DFT results

Compound & Symmetry & System & Functional & Remark & Result \\
\hline
gas-phase reaction MoOCl4 + B(OH)(OSiH3)2 → MoO(OB(OSiH3)2)Cl3 + HCl & - & second reactant: a molecular model of boron's hydroxyl; surface modeled: silica & transition-state theory with Eckart tunneling on r²SCAN-D4//ωB97X-D3(BJ) & not checked against measurements & log₁₀ of the second-order rate constant (cm³ molecule⁻¹ s⁻¹) in the infinite-pressure limit at 100 °C -18.0; log₁₀ of the second-order rate constant (cm³ molecule⁻¹ s⁻¹) in the infinite-pressure limit at 200 °C -17.5; log₁₀ of the second-order rate constant (cm³ molecule⁻¹ s⁻¹) in the infinite-pressure limit at 300 °C -17.1; log₁₀ of the second-order rate constant (cm³ molecule⁻¹ s⁻¹) in the infinite-pressure limit at 400 °C -16.8 \\
polar orthorhombic (Pca21) ZrO2 with Y on 6.25% of the cation sites and compensating vacancies on 1.56% of the O sites, with the dopants filling adjacent cation planes in turn, normal to the polar phase's b axis & - & stress-free, Zr30Y2O63 cell & r²SCAN+rVV10 & not checked against measurements & Hill average of the bulk modulus, K_H 203 GPa; G_H 100 GPa \\
chlorine-passivated Si(100)-2×1 surface with one chlorine atom on each dimer atom & - & etch step (*Si)2SiCl2 + HF(g) → (*Si)SiCl2F + *SiH (HF breaking the Si-Si back bond; once the site has reacted with 1 Cl2), 1.18 nm² surface cell & HSE06-D3(BJ)//r²SCAN+rVV10 with a ωB97M-V cluster correction & not checked against measurements; includes the strain of a crowded layer & reactant adsorption energy (negative if bound) -0.15 eV; energy change on forming the product from the separated reactants -1.87 eV \\
one Ta atom filling a single Co vacancy 3.0 Å beneath the Co/Si-terminated (100) facet of CoSi & - & - & rev-vdW-DF2 & this method missed its lab check on pure metals; the clean slab may be magnetic & Ta-on-Co substitutional formation energy E_form with chemical potentials from the elemental solids (Co ferromagnetic) 2.06 eV \\
Ni2ScAl & Fm-3m & r2SCAN structure & HSE06 + Boltzmann transport with a constant relaxation time & the same calculation in r2SCAN missed its lab check on Hall coefficients for a constant mean free path & ordinary Hall coefficient R_0 in the weak-field limit at 295 K (negative for electron-like carriers) 0.801 ×10⁻¹⁰ m³/C \\
Si at the Σ9 (114)[1-10] symmetric tilt grain boundary in fcc Ir & - & substituting for Ir 3.4 Å from the boundary plane, one solute atom per 1.25 nm² & r2SCAN meta-GGA & this method missed its lab check & energy change on moving the solute from a substitutional site in bulk Ir to the segregation site -0.54 eV \\
Ga₂O₃ with an amorphous structure & - & O atom (bonded to 3 Ga; 3.72 Å from the defect) at an O vacancy holding one H (charge +1; as H on metal; the missing O was bonded to 3 Ga; nearest metals Ga at 1.7 Å, Ga at 1.8 Å, Ga at 2.4 Å, Ga at 3.0 Å and Ga at 3.1 Å) & r2SCAN meta-GGA & such values missed their lab check; a learned potential made the glass; includes a lasting rearrangement of the glass & oxygen-17 quadrupolar coupling C_Q 5.10 MHz; η_Q 0.57 \\
dissociation of adsorbed CH₃CHCH₂ into adsorbed CH₃CHCH and H on the N/Ti-terminated TiN(100) surface & - & - & r²SCAN+rVV10//rev-vdW-DF2 & the same calculation in rev-vdW-DF2 missed its lab check & activation barrier relative to the adsorbed reactant 1.49 eV; apparent activation barrier, referenced to the gas-phase reactant 0.84 eV \\
clean Co(0001) & - & N atom (in N2; bonded to N, and to Co of the surface) of reacted N2O (split into N2 (on Co) and O (on Co)), areal coverage of 1.19 per square nanometer & PBEsol ΔSCF on r²SCAN+rVV10 geometries & other products may be lower & N 1s core-level binding energy relative to E_F (calibrated against one experimental peak) 400.22 eV \\
amorphous silicon oxycarbide with 9% C and no H (modelled as Si42C10O64) & - & reaction Si-O + NH3 → Si-NH2 + H-O of one molecule with one Si-O bond, at one 1.68 Å bond picked for a low transition state and for a low product, with the attacked Si bonded to 3 O and 1 C, and the leaving O to 2 Si at an angle of 125° to the bond & r²SCAN+rVV10 & not checked against measurements; the glass is a bond-switching model & relative energy ΔE of the reactant complex (free gas + empty glass = 0) -0.88 eV \\
Ti at the Rh(111)/β-Si₃N₄(0001) coincidence interface & - & solute on the most compressed Rh site, one per 1.56 nm², 25:3 cell match, 30° rotation, Si₃N₄ strain 2% and 2% & r2SCAN meta-GGA & not checked against measurements; an idealized interface, with no sites tried inside the Si3N4 & energy change on moving the solute from a substitutional site in bulk Rh to the segregation site -0.21 eV \\
InGaZnO₄ with an amorphous structure & - & O atom (bonded to 1 Ga and 2 Zn; 2.58 Å from the defect) at interstitial H (charge -1; as H on metal; nearest metals Ga at 1.7 Å, Zn at 1.7 Å, Zn at 2.8 Å, Ga at 3.1 Å and Zn at 3.2 Å) & HSE06 on r²SCAN geometries & such values missed their lab check; a learned potential made the glass; usually not the lowest form at this charge & oxygen-17 quadrupolar coupling C_Q -4.65 MHz \\
gaseous MoCl(OH) & - & name: chloro(hydroxo)molybdenum & PBE0-D3(BJ)//ωB97X-D3(BJ) & not checked against measurements & IE_v 8.31 eV; adiabatic IE 7.89 eV; vertical electron affinity 0.77 eV; EA_adiab 1.48 eV; vertical detachment energy of the anion 2.01 eV \\
HfO₂ (polar orthorhombic, Pca2_1) co-doped with Al on 12.5% and Ti on 6.25% of cation sites, with charge-compensating vacancies on 3.12% of the O sublattice & - & σ = 0, Hf₂₆Al₄Ti₂O₆₂ SQS (one configuration), homogeneous P reversal through P4_2/nmc & DFT-LDA & not checked against measurements; the polar phase is strongly distorted; includes an atom's hop to another site; the tetragonal structure is distorted & ferroelectric switching barrier 13.3 meV per formula unit; energy of the switched state relative to the initial state, with the dopant sites unchanged -0.9 meV per formula unit; c-axis spontaneous polarization, half the polarization change on switching 36.4 μC cm⁻² \\
cubic In₂O₃ & - & C at the In position (C(In)), In site of point symmetry C2, +1 charge state, C displaced on relaxation to an interstitial-like position next to the vacated site & HSE06 hybrid DFT & - & distance r(C–O) to the nearest O (counting atoms neighbouring C or its initial position) 1.27 angstrom; C–O distance for the 2nd nearest O atom among the neighbors of C and of its initial site 1.30 angstrom; distance r(C–O) to the 3rd nearest of the O atoms adjacent to C or to its site before relaxation 1.31 angstrom; carbon–oxygen separation for the 4th to 5th nearest O atoms in the combined coordination environment of C and its original site 3.13 angstrom; interatomic distance between C and the 6th nearest of the oxygen atoms neighboring it or its starting position 3.45 angstrom \\
isolated neutral Ga–Pt atom pair & - & lowest state found, E(AB) − E(A) − E(B) & scalar-relativistic Hartree-Fock & not checked against measurements & V(r = 0.8 Å) 489.4 eV; V(r = 0.9 Å) 299.8 eV \\